DFT results

luzonite AlGa3As4 in P-43m, antimony replacing aluminum (Sb_Al), an ordered alloy; r2SCAN; Bader charge of the Sb atom (defect charge +2): 0.59 e; Bader charge of the Sb atom (defect charge +1): 0.59 e; Bader charge of the Sb atom (defect charge 0): 0.59 e